First-principles data

BaNiGe in Pnma, (001) surface, ending in Ba over Ge by r²SCAN → perpendicular relaxation of the outermost barium atoms away from the slab's central plane -0.09 angstrom
trigonal BaPdWO6(11-20) in P312, terminated by O over O by r²SCAN → specific surface energy 1.02 J/m²
Mg0.35Zn0.65WO4 in P2/c, random alloy by r²SCAN → mean first-shell distance R for Mg–O pairs 2.09 angstrom, mean first-shell distance R for Zn–O pairs 2.10 angstrom
GaAl3N4 in Pmn21, N on Al's site, site 2a at 0 0.83 0.5 by r2SCAN with HSE06 band edges → unpaired electron number in the q = -4 state 0.00
4BS (Pb5O4(SO4)), Tl_Pb, site 4e at 0.38 0.06 0.62 by HSE → transition level (1+/1-) above E_v 0.88 eV, transition level (1+/1-) below E_c 2.57 eV
rhombohedral RbGdSe2(10-14) in R-3m, terminated by Se over RbGd by r2SCAN+rVV10 → mean tensile surface stress (τ_11 + τ_22)/2 0.5 N/m
triclinic Mg4ZrN4 in P-1, Mg_i by r2SCAN with HSE06 band edges (remark: further charges may be stable) → zero-phonon line energy E_ZPL for capture of a hole by the defect with charge +1 2.08 eV, lattice relaxation energy for hole capture by the +1 charge state 0.73 eV, mean phonon energy of the q → q + 1 hole-capture transition with q = +1 53 meV, lower bound to the Huang-Rhys S factor for hole capture at a centre in charge state +1 13.9, classical hole capture barrier (q = +1) 0.62 eV, peak photon energy emitted if hole capture by the +1 charge state is radiative 1.34 eV
Cu2O in P21/m, (100) surface, ending in half a plane of Cu over O by r²SCAN → perpendicular relaxation of the outermost copper atoms away from the slab's central plane -0.95 angstrom
tetragonal Zr3GeO8 in I-42m, V_Zr⁰, site 4d at 0 0.5 0.25, Zr-rich by r²SCAN → formation energy 16.06 eV
rhombohedral ordered Mg0.2Cd0.8Te in R3m, Cd_Te, site 3a at 0 0 0.75 by r2SCAN+rVV10 with HSE06 band edges (remark: further charges may be stable) → unpaired electron number in the q = +2 state 0.00, unpaired electron number in the q = 0 state 0.00, unpaired electron number in the q = -1 state 1
GaVO4 in C2/m, O vacancy, site 4i at 0.14 0 1.0 by r2SCAN with HSE06 band edges → double donor level (2+/1+) above E_v 2.50 eV, double donor level (2+/1+) below E_c 1.21 eV
tetragonal Ca3Al2O6 in I4/mmm, F_O, site 8g at 0 0.5 0.08 by r2SCAN with HSE06 band edges → donor level (1+/0) above E_v 3.60 eV, donor level (1+/0) below E_c 0.61 eV, acceptor level (0/1-) above E_v 3.97 eV, acceptor level (0/1-) below E_c 0.23 eV